DFT results

Calculations on BaLa2PtO5 (P4/mbm) with PBE yield a calculated energy gap of 2.32 eV. Calculations on ThRhAs (F-43m) with HSE06 yield a calculated energy gap of 1.20 eV.